| compound | symmetry | system | functional | remark | result |
|---|---|---|---|---|---|
| β-gallium sesquioxide | - | carbon–hydrogen complex (C<sub>O</sub>–H<sub>i</sub>), at the O site with 3 Ga neighbors (average distance 1.91 Å), spin moment 1 μB in the +2 charge state and 0 μB in the +1 charge state, with the +1 charge state in a metastable structure | HISS | it has rearranged away from the named sites; one charge is never the lowest (negative U); this method missed its lab check | transition level above valence band (+2/+1) 2.65 eV; transition level below conduction band (+2/+1) 2.74 eV |
| a-In–Ga–Zn–O with cation ratio In:Ga:Zn = 3:2:1 | - | O atom (bonded to 3 In and 1 Ga; 3.82 Å from the defect) at an O vacancy holding one H (charge +1; as H on metal; the missing O was bonded to 3 In; nearest metals In at 2.0 Å, In at 2.5 Å, In at 3.2 Å, In at 3.3 Å and Ga at 3.5 Å) | LAK on r2SCAN geometries | such values missed their lab check; a learned potential made the glass | quadrupole coupling C_Q of ¹⁷O 2.89 MHz |
| ordered Hf<sub>0.5</sub>Zr<sub>0.5</sub>O<sub>2</sub> | Pc, #7 | carbon–gallium complex (CO–GaHf), ordered phase of the alloy, minimum-energy defect configuration at each q | DD-r2SCAN | its two charges lie on unlike sites or axes; not checked against measurements | transition level above valence band (+3/+1) 3.34 eV; pressure coefficient of the transition level's height above the valence band (+3/+1) -13 meV/GPa; pressure coefficient of the transition level's depth below the conduction band (+3/+1) 26 meV/GPa |
| outward diffusion of F at the Mo(100) surface | - | 1.3 F atoms/nm², from its most stable site up to 2.15 Å deep to that on the surface | r2SCAN+rVV10 + harmonic transition-state theory on rescaled rev-vdW-DF2 geometries and vibrations | not checked against measurements | log10 of the rate constant in s⁻¹ (200 °C) 9.1; log10 of the rate constant in s⁻¹ (300 °C) 9.6; log10 of the rate constant in s⁻¹ (400 °C) 10.0 |
| hydroxyl-covered monoclinic ZrO<sub>2</sub>(-111) with 4.5 bridged OH groups per nm² | - | band of the Hf-Cl stretch of Cl bonded to Hf (one mode per cell) at the reacting site after the step O-HfCl3* + H2O → O-HfCl2(OH)* + HCl (earlier: HfCl4 binds at O-H and loses Cl as HCl), simulation cell of 1.3 nm² | r2SCAN+rVV10 | such values missed their lab check in r2SCAN+rVV10; the product may have lower forms; less sure, as it couples to atoms that were held | harmonic wavenumber 347 cm-1; harmonic wavenumber with D in place of H 345 cm-1 |
| the aqueous cleavage of the Ge-H bond of GeH2(SiH3)-H (a cluster model of SiGe) by HF with H3O⁺ | - | 3 further explicit waters, etchant at 1 mol/L, its parts already together, direct path with no adduct | PBE0-D3(BJ)/SMD//B3LYP-D4 | this method missed its lab check; ωB97M-V's barriers for Ge and SiGe are far above those from measured etch rates | Gibbs energy barrier at 25 °C (largest rise from the reactants or any minimum reached first) 130.8 kJ/mol; log10 of the Eyring rate per bond in s⁻¹ (25 °C, 1 mol/L of preassociated etchant) -10.1 |
| Ti adatom on Al(100) | - | - | DFT-PBEsol | the same calculation in r2SCAN+rVV10 missed its lab check on barriers; functionals disagree on its spin | hopping diffusion barrier in the easiest direction 0.794 eV; barrier for exchange with a surface atom 0.194 eV |
| aluminium nitride | - | chromium incorporated on the aluminum sublattice (CrAl), charge -2, spin 5/2, about C3v symmetry, nucleus: Al with 4 N at 1.82 to 1.92 Å, 3.0 Å from the atom with the most spin, mean of 3 alike | PBEsol on HSE06 geometries | - | quadrupole coupling eQVzz/h of ²⁷Al -6.19 MHz; net spin on the atom (in its Voronoi cell) 0.032 electrons |
| SiHCl2 adsorbed on Si-terminated PtSi(011) (axes b < a < c) precovered with 17.7 Pt per nm² | - | 1.58 nm² cell | RPBE//rev-vdW-DF2 | the same calculation in rev-vdW-DF2 missed its lab check on clean surfaces; an adsorbed state may be short-lived | formation energy (against HCl(g), SiH4(g) and H2(g)) -2.06 eV; change in adsorption energy from the clean surface (positive if weaker) -0.14 eV |
| gallium monophosphide | F-43m, #216 | Si on Ga's site at the perfect screw dislocation, Burgers vector 1/2⟨110⟩, line along ⟨110⟩, core structure: glide set, reconstructed with a double period, one defect per 15.4 Å of line | DFT-r2SCAN | - | distance from Si to its nearest atom (at the core, charge +1) 2.25 Å; Löwdin charge of Si (at the core, charge +1) 0.47 e; distance of its best site from the core's centre (charge +1) 4.4 Å; excess Voronoi volume of its best site in the clean core (charge +1) -3.0 % |
| the transition state of the gas-phase abstraction Cu(Me-amd) + Cl → Cu(CH3NC(CH3)NCH2) + HCl | - | doublet path; Me-amd: N,N'-dimethylacetamidinate | ωB97X-D3(BJ) | - | magnitude of the imaginary frequency 199 cm-1; Cu-Cl distance (additional bond between the two reactants) 2.32 Å; Cu-Cl Mayer bond order (additional bond between the two reactants) 0.43; total Hirshfeld charge on the first reactant's atoms 0.03 e; net spin population on the first reactant's atoms 0.95 |
| hydroxylated w-ZnO(0001) with a bridging OH coverage of 5.6 nm⁻² | - | C atom (bonded to H and 2 O, and to O of the surface) of intact adsorbed HCOOH, adsorbed at a surface density of 0.92 × 10¹⁴ per cm² | r2SCAN ΔSCF on r2SCAN+rVV10 geometries | not checked against measurements; the slab has an unscreened polarization field; at best metastable, as a reacted form is lower; a bond of the surface opens | core-level C 1s binding-energy shift (relative to C bonded to H and 2 O in gaseous HCOOH) -3.37 eV; initial-state part of the C 1s shift (relative to C bonded to H and 2 O in gaseous HCOOH) -1.14 eV; final-state (screening) part of the C 1s shift (relative to C bonded to H and 2 O in gaseous HCOOH) -2.23 eV |
| fully strained Si<sub>0.5</sub>Ge<sub>0.5</sub> on Si(001) | - | Si atom (bonded to 2 Si at 2.35 to 2.41 Å and 1 Ge at 2.40 Å; 2.1 Å from the defect's centre; 6.2 Å into the Si0.5Ge0.5 from the interface) at a Ge vacancy (charge -1; spin moment 1 μB; 4.9 Å into the Si0.5Ge0.5 from the interface) in a stack | r2SCAN ΔSCF on HSE06 geometries | atoms' shifts narrowly missed their lab check; one small model of the interface; the mean of any spin-split line; includes a move of the unpaired electrons, which photoemission may not show; the frozen core made Si's shifts 12% too large in test molecules | core-level Si 2p binding-energy shift (relative to the mean line inside the Si0.5Ge0.5 without the defect) -0.80 eV |
| amorphous gallium-zinc oxide (5:1 Ga:Zn) | - | O atom (bonded to 3 Ga; 2.77 Å from the defect) at an O vacancy (charge +2; the missing O was bonded to 3 Ga; nearest metals Ga at 2.2 Å, Ga at 2.4 Å, Ga at 2.5 Å, Ga at 2.5 Å and Ga at 2.8 Å) | HSE06 on r2SCAN geometries | such values missed their lab check; a learned potential made the glass; includes a lasting rearrangement of the glass | quadrupole coupling C_Q of ¹⁷O 5.84 MHz |
| interstitial hydrogen close to the interface of a-HfO<sub>2</sub> on 1L WSe<sub>2</sub> | - | 0.4 Å into the monolayer WSe2 from interface 2, bonded to 1 O at charge +1, bonded to 2 Hf at charge -1, Fermi level at the VBM of monolayer WSe2, against H2 molecules | r2SCAN+rVV10 | one site in one model; its depth differs with its charge; not checked against measurements | formation energy (charge -1) 1.87 eV |
| gas-phase protolysis SiH(CH3)3 + CH3C(O)OH → SiH(CH3)2(OC(CH3)(O)) + CH4 | - | - | transition-state theory with Eckart tunneling on PBE0-D3(BJ)//ωB97X-D3(BJ) | the same calculation in ωB97M-V missed its lab check on rates | log10 of the rate constant in cm³ molecule⁻¹ s⁻¹ (100 °C, high-pressure limit) -35.3; log10 of the rate constant in cm³ molecule⁻¹ s⁻¹ (200 °C, high-pressure limit) -31.2; log10 of the rate constant in cm³ molecule⁻¹ s⁻¹ (300 °C, high-pressure limit) -28.4; log10 of the rate constant in cm³ molecule⁻¹ s⁻¹ (400 °C, high-pressure limit) -26.4 |